Relaxed structures from a DFT study of the aqueous half-reaction [Ce(H3SiO4)(H2O)7]³⁺ + e⁻ ⇌ [Ce(H3SiO4)(H2O)7]²⁺; ligand, in any protonation state: silicate

They can include metastable forms and fragments. Learned potentials proposed many of the starting structures.

A dissolved species with 12 outer waters (1 Ce, 43 H, 24 O and 1 Si atoms, charge +3, singlet), relaxed in B3LYP-D4 in a continuum of water:
69
pbc="F F F"
Ce 0.086 -0.366 1.008
O 0.602 0.244 2.955
Si 1.525 1.13 3.952
O 1.092 1.005 5.52
O 3.036 0.544 3.689
O 1.454 2.708 3.485
O -1.984 1.008 1.229
O 1.236 -1.516 -1.013
O 2.569 -0.475 1.134
O 0.799 1.992 0.886
O -0.411 0.768 -1.262
O -1.561 -1.852 -0.185
O -1.671 -1.352 2.62
O 0.728 -2.605 1.835
H 0.624 1.791 5.874
H 3.805 0.964 4.104
H 0.928 3.285 4.085
H -2.733 0.542 0.781
H -1.907 1.855 0.736
H 1.99 -0.952 -1.319
H 0.638 -1.64 -1.785
H 2.978 -0.082 1.933
H 3.021 -0.115 0.336
H 0.763 2.681 0.178
H 0.971 2.463 1.729
H -1.017 1.546 -1.168
H -0.849 0.157 -1.876
H -2.461 -1.437 -0.118
H -1.386 -1.913 -1.142
H -2.497 -0.847 2.665
H -1.927 -2.28 2.427
H 1.439 -3.041 1.296
H -0.019 -3.245 1.85
O -1.085 -4.357 -3.651
H -0.467 -4.937 -3.179
H -1.965 -4.693 -3.414
O -1.81 3.011 -0.678
H -1.039 3.599 -0.841
H -2.549 3.36 -1.199
O 3.323 0.191 -1.389
H 2.879 0.92 -1.896
H 4.131 -0.039 -1.871
O -0.767 -1.766 -2.964
H -0.404 -1.309 -3.739
H -0.88 -2.715 -3.24
O 0.723 3.955 -1.022
H 1.182 3.437 -1.728
H 1.263 4.74 -0.848
O -3.819 -0.411 -0.23
H -4.696 -0.747 0.01
H -3.784 -0.373 -1.222
O -1.681 -3.916 1.657
H -1.825 -3.563 0.757
H -2.09 -4.793 1.696
O -3.398 -0.542 -2.905
H -2.528 -0.989 -2.979
H -3.289 0.296 -3.382
O 1.572 1.839 -5.339
H 0.692 2.036 -5.698
H 1.783 0.958 -5.685
O 2.547 -3.652 0.119
H 2.287 -4.526 -0.21
H 2.135 -3.006 -0.499
O 1.707 1.985 -2.594
H 1.635 1.924 -3.577
H 0.94 1.484 -2.234
O 0.009 3.598 5.66
H 0.354 4.276 6.263
H -0.946 3.762 5.614

A dissolved species with 12 outer waters (1 Ce, 43 H, 24 O and 1 Si atoms, charge +3, singlet), relaxed in B3LYP-D4 in a continuum of water:
69
pbc="F F F"
Ce 0.128 -0.438 0.286
O 0.316 0.011 2.302
Si 0.453 0.995 3.611
O -0.401 0.396 4.863
O 1.984 1.135 4.127
O -0.075 2.481 3.122
O -1.916 1.015 -0.132
O 1.543 -1.983 -1.343
O 2.559 -0.238 0.53
O 0.617 2.075 0.416
O 0.503 0.626 -2.015
O -1.363 -1.775 -1.248
O -1.955 -1.39 1.448
O 0.775 -2.664 1.151
H -1.331 0.151 4.635
H 2.663 1.394 3.454
H -1.035 2.538 2.88
H -2.722 0.485 -0.358
H -1.793 1.645 -0.86
H 2.328 -1.573 -1.737
H 1.134 -2.509 -2.073
H 2.94 0.369 1.21
H 2.971 0.049 -0.32
H 1.562 2.349 0.253
H 0.396 2.409 1.312
H 0.185 1.55 -2.136
H 0.118 0.088 -2.749
H -1.216 -1.532 -2.195
H -1.267 -2.748 -1.203
H -2.202 -0.967 2.31
H -2.757 -1.302 0.891
H 1.306 -3.034 0.424
H 0.014 -3.293 1.295
O -2.629 2.233 2.271
H -3.258 2.964 2.173
H -2.449 1.894 1.364
O -3.846 -0.811 -0.508
H -4.775 -0.828 -0.783
H -3.341 -1.365 -1.133
O 3.249 0.803 -1.889
H 3.788 0.51 -2.639
H 2.305 0.738 -2.166
O 2.081 5.063 -1.638
H 2.531 5.234 -2.479
H 1.276 4.548 -1.874
O 3.099 2.968 -0.178
H 2.85 3.788 -0.671
H 3.317 2.303 -0.868
O -1.295 -4.645 -1.441
H -2.126 -4.999 -1.799
H -0.767 -5.428 -1.214
O -0.665 -1.078 -3.785
H -0.252 -1.961 -3.927
H -1.292 -0.931 -4.509
O 3.709 1.668 2.133
H 4.664 1.589 2.278
H 3.589 2.329 1.411
O -1.465 -4.115 1.446
H -1.859 -3.219 1.534
H -1.591 -4.342 0.504
O -0.101 3.336 -1.891
H -0.991 3.705 -2
H -0.021 3.093 -0.939
O 0.433 -3.505 -3.351
H -0.208 -4.027 -2.82
H 0.992 -4.146 -3.815
O -2.801 -0.087 3.691
H -2.977 0.785 3.263
H -3.635 -0.376 4.092

A dissolved species (1 Ce, 15 H, 10 O and 1 Si atoms, charge +2, doublet), relaxed in B3LYP-D4 in a continuum of water:
27
pbc="F F F"
Ce -0.624 -0.536 -0.322
O -0.402 1.645 0.203
Si 0.553 2.791 0.758
O -0.167 3.916 1.721
O 1.751 2 1.602
O 1.213 3.767 -0.394
O -3.151 -0.292 -0.695
O 1.585 -0.02 -1.599
O -0.933 -1.168 -2.801
O 0.363 -2.947 -0.49
O -1.696 -1.568 1.771
O 1.217 -0.676 1.485
H -3.668 0.058 0.049
H 2.329 0.223 -1.025
H -0.163 -1.518 -3.278
H -1.112 -2.031 2.392
H 1.57 0.235 1.628
H 0.79 -3.184 -1.328
H -0.64 3.602 2.505
H 2.436 2.513 2.057
H 1.615 3.338 -1.164
H 0.992 -3.211 0.201
H 1.929 -0.719 -2.178
H -2.469 -2.143 1.656
H 1.981 -1.227 1.258
H -1.663 -1.772 -3.014
H -3.638 -1.076 -0.998

A dissolved species (1 Ce, 19 H, 12 O and 1 Si atoms, charge +2, doublet), relaxed in B3LYP-D4 in a continuum of water:
33
pbc="F F F"
Ce 0.661 -0.014 0.001
O -1.827 0.597 -0.288
Si -3.253 -0.3 -0.29
O -4.074 -0.033 -1.693
O -2.774 -1.797 -0.134
O -4.237 0.322 0.883
O -0.749 -1.554 1.556
O 2.45 -1.613 -1.024
O 0.168 2.571 -0.358
O -0.492 -1.8 -1.471
O 2.885 1.334 -0.032
O 0.88 0.668 -2.488
O 2.183 -1.092 1.824
O 0.146 1.213 2.235
H -1.847 1.564 -0.374
H -4.563 0.798 -1.791
H -3.909 0.314 1.795
H -1.565 -1.791 1.019
H -0.303 -2.39 1.758
H 2.476 -1.568 -1.993
H 3.366 -1.464 -0.739
H 0.616 2.987 -1.111
H 0.355 3.142 0.404
H -0.035 -2.654 -1.45
H -1.392 -1.951 -1.045
H 3.656 0.903 0.369
H 2.834 2.21 0.383
H 1.727 1.056 -2.758
H 0.728 -0.073 -3.096
H 3.137 -1.081 1.648
H 2.083 -0.693 2.703
H -0.229 0.575 2.863
H 0.9 1.614 2.695

A dissolved species (1 Ce, 13 H, 9 O and 1 Si atoms, charge +2, doublet), relaxed in B3LYP-D4 in a continuum of water:
24
pbc="F F F"
Ce -0.723 0.282 0.678
O 1.178 0.873 -0.351
Si 2.449 0.396 -1.181
O 2.544 -1.252 -0.962
O 2.255 0.776 -2.77
O 3.888 1.08 -0.757
O -2.519 2.061 0.281
O -0.57 1.369 2.98
O -1.533 -0.304 -1.659
O 0.451 -1.964 0.623
O -2.476 -1.428 1.507
H 3.305 -1.749 -1.298
H 3.009 0.67 -3.37
H 4.23 0.907 0.133
H -3.059 2.358 1.032
H -3.137 1.95 -0.459
H -1.371 1.45 3.523
H -0.112 2.221 3.063
H -0.864 -0.626 -2.285
H -2.288 -0.907 -1.749
H 1.248 -1.905 0.041
H -0.05 -2.739 0.324
H -3.414 -1.178 1.478
H -2.44 -2.34 1.178

A dissolved species (1 Ce, 15 H, 10 O and 1 Si atoms, charge +2, doublet), relaxed in B3LYP-D4 in a continuum of water:
27
pbc="F F F"
Ce -0.613 -0.578 -0.301
O -0.262 1.617 0.056
Si 0.692 2.761 0.61
O -0.026 3.896 1.57
O 1.883 1.988 1.479
O 1.335 3.62 -0.639
O -3.153 -0.323 -0.565
O 1.588 -0.398 -1.674
O -1.168 -0.849 -2.804
O 0.159 -3.054 -0.507
O -1.689 -1.586 1.805
O 1.238 -0.679 1.5
H -3.726 -0.651 0.146
H 1.972 -1.222 -2.012
H -0.411 -0.983 -3.396
H -1.093 -1.97 2.468
H 1.63 0.222 1.593
H 0.265 -3.538 0.328
H -0.433 3.599 2.398
H 2.51 2.507 2.005
H 1.814 4.439 -0.442
H 0.984 -3.209 -0.996
H 2.313 0.047 -1.206
H -2.415 -2.222 1.705
H 1.979 -1.275 1.313
H -1.807 -1.54 -3.041
H -3.566 -0.62 -1.392

A dissolved species (1 Ce, 19 H, 12 O and 1 Si atoms, charge +2, doublet), relaxed in B3LYP-D4 in a continuum of water:
33
pbc="F F F"
Ce 0.336 -0.494 -0.156
O -1.641 2.426 3.18
Si -1.524 2.305 1.534
O -0.326 1.376 1.037
O -2.961 1.762 0.923
O -1.361 3.906 1.158
O 2.087 1.667 -0.074
O -2.317 -0.52 -0.531
O -0.873 -1.561 1.901
O 2.188 -0.74 1.649
O 0.922 -3.078 0.184
O 2.509 -0.976 -1.543
O -0.258 1.087 -2.143
O -0.329 -1.931 -2.285
H 0.381 -2.477 -2.657
H -1.692 1.597 3.677
H 2.891 -0.085 1.516
H 3.122 -0.223 -1.534
H -0.119 2.029 -1.954
H 1.323 2.021 0.432
H 1.703 -3.327 -0.334
H -2.732 -1.329 -0.192
H -0.99 -0.944 2.641
H -1.373 4.144 0.22
H -2.872 0.945 0.385
H -0.667 -1.412 -3.032
H -2.573 -0.472 -1.467
H -0.397 -2.319 2.274
H 0.212 0.923 -2.976
H 2.096 2.167 -0.905
H 0.224 -3.682 -0.114
H 2.376 -1.185 -2.481
H 2.636 -1.601 1.668

A dissolved species (1 Ce, 17 H, 11 O and 1 Si atoms, charge +2, doublet), relaxed in B3LYP-D4 in a continuum of water:
30
pbc="F F F"
Ce 0.183 -0.513 -0.371
O -1.325 0.783 0.706
Si -1.576 1.958 1.756
O -0.164 2.46 2.445
O -2.347 3.266 1.09
O -2.535 1.544 3.038
O 1.374 1.526 -1.409
O 1.733 0.637 1.481
O -1.647 -2.312 -0.698
O 0.075 -1.891 1.84
O 0.816 -1.694 -2.646
O 2.392 -1.938 -0.177
O -1.385 0.338 -2.275
H 0.607 1.906 2.196
H -2.015 3.582 0.237
H -3.457 1.316 2.847
H 1.434 1.55 -2.377
H 2.265 1.743 -1.09
H 1.967 -0.001 2.174
H 2.578 1.006 1.175
H -2.062 -2.328 -1.576
H -1.398 -3.232 -0.515
H 0.241 -2.845 1.776
H -0.765 -1.809 2.319
H 0.208 -1.561 -3.391
H 1.696 -1.486 -2.999
H 2.975 -1.978 -0.951
H 2.969 -1.701 0.566
H -1.857 1.152 -2.034
H -0.98 0.523 -3.138

A dissolved species (1 Ce, 15 H, 10 O and 1 Si atoms, charge +2, doublet), relaxed in B3LYP-D4 in a continuum of water:
27
pbc="F F F"
Ce 0.417 0.011 0.482
O -1.432 -0.511 -0.676
Si -2.168 -0.523 -2.096
O -2.891 -1.956 -2.485
O -3.48 0.477 -2.182
O -1.093 -0.123 -3.288
O -1.261 0.985 2.181
O 0.655 2.531 0.184
O 1.973 0.603 2.506
O 1.366 0.404 -1.953
O 2.184 -1.81 0.046
O -0.159 -2.026 1.964
H 1.765 1.404 3.014
H 3.054 -1.529 -0.279
H -0.193 0.082 -2.959
H -0.9 1.548 2.885
H 1.426 2.876 -0.294
H -0.928 -1.897 2.542
H 2.08 -0.193 -2.23
H -2.323 -2.738 -2.542
H -3.344 1.402 -1.931
H -2.015 1.477 1.818
H 2.113 -0.09 3.171
H 2.366 -2.452 0.751
H 1.692 1.301 -2.136
H 0.546 -2.355 2.544
H 0.55 3.102 0.962

A dissolved species (1 Ce, 15 H, 10 O and 1 Si atoms, charge +2, doublet), relaxed in B3LYP-D4 in a continuum of water:
27
pbc="F F F"
Ce 0.469 -0.057 0.477
O -1.436 -0.37 -0.669
Si -2.164 -0.351 -2.093
O -1.035 -0.286 -3.3
O -3.164 -1.636 -2.366
O -3.244 0.886 -2.283
O -1.184 1.3 1.917
O 1.125 2.394 0.133
O 1.803 0.443 2.656
O 1.44 0.122 -1.956
O 2.043 -2.071 0.193
O -0.366 -1.921 2.052
H 1.812 1.357 2.98
H 2.985 -1.897 0.034
H -2.9 1.787 -2.199
H -0.839 1.986 2.51
H 2.001 2.598 -0.232
H -1.279 -1.818 2.363
H 2.11 -0.544 -2.184
H -0.119 -0.155 -2.978
H -2.773 -2.519 -2.3
H -1.908 1.721 1.427
H 1.622 -0.105 3.437
H 2.018 -2.77 0.865
H 1.834 0.978 -2.193
H 0.159 -2.095 2.85
H 0.991 3.022 0.861

A dissolved species (1 Ce, 17 H, 11 O and 1 Si atoms, charge +2, doublet), relaxed in B3LYP-D4 in a continuum of water:
30
pbc="F F F"
Ce 0.526 -0.562 -0.131
O -0.504 1.36 -0.874
Si -1.567 2.412 -0.35
O -2.954 1.567 0.012
O -1.937 3.674 -1.34
O -0.955 3.113 1.024
O 0.582 1.002 1.945
O -1.885 -0.85 0.825
O 2.987 -0.182 0.56
O 0.626 -2.092 1.992
O 1.71 -0.071 -2.393
O 1.909 -2.691 -0.884
O -0.907 -1.859 -1.856
H -3.719 2.034 0.381
H -2.417 3.488 -2.161
H -1.48 3.76 1.517
H 0.282 0.609 2.779
H 0.053 1.823 1.825
H -1.906 -0.947 1.789
H -2.435 -0.057 0.626
H 3.167 -0.014 1.498
H 3.646 -0.835 0.278
H 1.527 -2.286 2.295
H 0.2 -2.959 1.896
H 1.748 0.87 -2.628
H 2.612 -0.406 -2.516
H 2.268 -3.212 -0.149
H 1.389 -3.322 -1.408
H -1.862 -1.706 -1.768
H -0.702 -1.661 -2.784

A dissolved species (1 Ce, 19 H, 12 O and 1 Si atoms, charge +2, doublet), relaxed in B3LYP-D4 in a continuum of water:
33
pbc="F F F"
Ce -0.497 -0.747 0.169
O 0.366 1.274 -0.931
Si 1.5 2.349 -0.659
O 1.701 3.489 -1.828
O 3.004 1.667 -0.474
O 1.153 3.035 0.812
O -0.118 0.962 2.083
O -2.462 -1.985 -1.047
O -2.604 -0.799 1.695
O 2.082 -0.862 0.321
O 0.201 -3.188 -0.425
O 0.046 -2.064 2.348
O -2.246 1.149 -0.573
O -0.064 -0.812 -2.478
H 0.912 3.898 -2.213
H 3.584 1.606 -1.247
H 1.789 3.645 1.215
H -0.936 1.212 2.541
H 0.293 1.805 1.781
H -3.343 -1.739 -0.722
H -2.474 -1.786 -1.996
H -2.435 -0.96 2.637
H -3.124 0.02 1.662
H 2.572 -0.045 0.077
H 2.44 -1.143 1.176
H -0.322 -3.582 -1.141
H 1.127 -3.28 -0.701
H 0.634 -2.826 2.225
H 0.465 -1.525 3.038
H -2.788 0.913 -1.342
H -1.445 1.59 -0.937
H 0.302 0.089 -2.324
H 0.69 -1.362 -2.742
